According to r²SCAN+rVV10, InMo2N3 (P21, monoclinic) has a formation energy of -0.5 eV per atom.
According to r²SCAN, ordered FeGa1.5Al2.5 (R-3m, rhombohedral) has a formation energy of 0.0 eV per atom.
According to r²SCAN, NiPd5In2 (Cmmm, orthorhombic) has a formation energy of -0.4 eV per atom.
According to r²SCAN, Fe2Co3In (P-3m1, trigonal) has a formation energy of 0.0 eV per atom.
At the r²SCAN level, Ca3IrO6 (P21/c, monoclinic) shows a formation energy of -2.4 eV per atom.
According to r²SCAN, praseodymium trihydride (C2/m, monoclinic) has a formation energy of -0.6 eV per atom.
According to r²SCAN, V3Cr5Ag2 (P4mm) has a formation energy of 0.1 eV per atom.
At the r²SCANh level, Ge2ReO6 (P-31m, trigonal) shows a formation energy of -1.7 eV per atom.
At the r²SCAN+rVV10 level, YInHfTe5 (P21/c, monoclinic) shows a formation energy of -1.0 eV per atom.
At the r²SCANh level, Cr2ReO6 (P42/mnm, tetragonal) shows a formation energy of -2.1 eV per atom.
At the r²SCAN level, Ga4O3 (Pbca) shows a formation energy of -1.5 eV per atom.
At the r²SCAN+rVV10 level, Cu5InO4 (P2/c, monoclinic) shows a formation energy of -0.8 eV per atom.
According to r²SCAN+rVV10, MgSn24S53 (Cm, monoclinic) has a formation energy of -0.5 eV per atom.
At the r²SCAN level, RuRe2O6 (Pbcn, orthorhombic) shows a formation energy of -1.5 eV per atom.
According to r²SCAN+rVV10, Ir3Pt2P2 (C2/m, monoclinic) has a formation energy of -0.4 eV per atom.
At the r²SCAN level, AlZr3N5 (Pnma, orthorhombic) shows a formation energy of -1.7 eV per atom.